Calculated properties

Compound	System	Theory	Result
SiO<sub>2</sub>(101) surface in the α-cristobalite phase with a silanol number of 4.9 OH/nm² (single silanols)	etch step (*O)2Si(OH)2 + HCOOH(g) → (*O)Si(OCHO)(OH)2 + *OH (HCOOH breaking the Si-O back bond; once the site has reacted with 1 H2O), A<sub>cell</sub> = 1.63 nm²	r²SCAN+rVV10	length of the new Si-O bond in the product 1.66 Å; length of the new O-H bond in the product 0.98 Å
Si(110) with a single fluorine atom chemisorbed on each first-layer silicon atom	etch step (*Si)(*SiF)2SiF + H2O(g) + H2O(g) → (*Si)(*SiF)2Si(OH) + HF(g) + H2O(g) (H2O replacing F, with a second H2O as the proton's relay), A<sub>cell</sub> = 1.25 nm²	r²SCAN+rVV10	length of the new Si-O bond in the product 1.64 Å